First-principles data

With r2SCAN, we obtain for LiZn₂BO₄ (Pmc2₁) a maximum eigenvalue of the hole effective-mass tensor of 3.66 m_e, a vertical energy spacing from the valence band edge to the next band below of 0.19 eV, a minimum interband spacing to the next-higher band over near-edge electron states of 1.63 eV, a minimum splitting between the top two valence bands near the VBM of 0.03 eV, an abs(E_c↑ − E_c↓) of 0.00 eV and an abs(E_v↑ − E_v↓) of 0.00 eV.
Calculations on CaTiN₂ (P4/nmm) with a calculation of effective masses (r²SCAN on HSE06's structure, without spin-orbit coupling) yield a maximum eigenvalue of the hole effective-mass tensor of 1.76 m_e, a vertical energy spacing from the valence band edge to the next band below of 0.00 eV, a minimum interband spacing to the next-higher band over near-edge electron states of 1.67 eV and a minimum splitting between the top two valence bands near the VBM of 0.00 eV.
Calculations on HgAs₂O₆ (P-31m) with r2SCAN yield a maximum eigenvalue of the hole effective-mass tensor of 1.33 m_e, a vertical energy spacing from the valence band edge to the next band below of 0.04 eV, a minimum interband spacing to the next-higher band over near-edge electron states of 3.98 eV, a minimum splitting between the top two valence bands near the VBM of 0.00 eV, an abs(E_c↑ − E_c↓) of 0.00 eV and an abs(E_v↑ − E_v↓) of 0.00 eV.
With PBEsol, we obtain for Li₂HfN₂ (P-3m1) a maximum eigenvalue of the hole effective-mass tensor of 3.16 m_e, a density of states effective mass of holes m_dh of 1.34 m_e, a vertical energy spacing from the valence band edge to the next band below of 0.00 eV and a minimum splitting between the top two valence bands near the VBM of 0.00 eV.
Calculations on tetragonal SrSnO₃ (I4/mcm) with r2SCAN yield a maximum eigenvalue of the hole effective-mass tensor of 3.24 m_e, a vertical energy spacing from the valence band edge to the next band below of 0.43 eV, a minimum interband spacing to the next-higher band over near-edge electron states of 3.49 eV, a minimum splitting between the top two valence bands near the VBM of 0.00 eV, an abs(E_c↑ − E_c↓) of 0.00 eV and an abs(E_v↑ − E_v↓) of 0.00 eV.
With a calculation of effective masses (r²SCAN on HSE06's structure, without spin-orbit coupling), we obtain for AlGeSbO₆ (P312) a maximum eigenvalue of the hole effective-mass tensor of 16.03 m_e, a vertical energy spacing from the valence band edge to the next band below of 0.59 eV and a minimum splitting between the top two valence bands near the VBM of 0.20 eV.
With r2SCAN, we obtain for ScSbO₄ (Cmmm) a maximum eigenvalue of the hole effective-mass tensor of 2.138 m_e and a vertical energy spacing from the valence band edge to the next band below of 0.67 eV.
With r²SCAN+rVV10, we obtain for Hg2As3Br (C2/c) a maximum eigenvalue of the hole effective-mass tensor of 1.04 m_e, a vertical energy spacing from the valence band edge to the next band below of 0.18 eV, a minimum interband spacing to the next-higher band over near-edge electron states of 0.83 eV, a minimum splitting between the top two valence bands near the VBM of 0.00 eV, an abs(E_c↑ − E_c↓) of 0.00 eV and an abs(E_v↑ − E_v↓) of 0.00 eV.
Calculations on Rb₂Sn₂O₃ (R-3m) with r²SCAN+rVV10 yield a maximum eigenvalue of the hole effective-mass tensor of 0.35 m_e, a vertical energy spacing from the valence band edge to the next band below of 2.30 eV, a minimum interband spacing to the next-higher band over near-edge electron states of 0.00 eV and a minimum splitting between the top two valence bands near the VBM of 2.20 eV.
With r²SCAN+D4, we obtain for Ga4GeSiS4 (R3m) (remark: or more) a maximum eigenvalue of the hole effective-mass tensor of 50 m_e.
Calculations on CuBe₂GaSe₄ (I-4) with r2SCAN yield a maximum eigenvalue of the hole effective-mass tensor of 0.836 m_e and a vertical energy spacing from the valence band edge to the next band below of 0.00 eV.
With r2SCAN, we obtain for ZrBrCl4 (P-1) (remark: or more) a maximum eigenvalue of the hole effective-mass tensor of 50 m_e.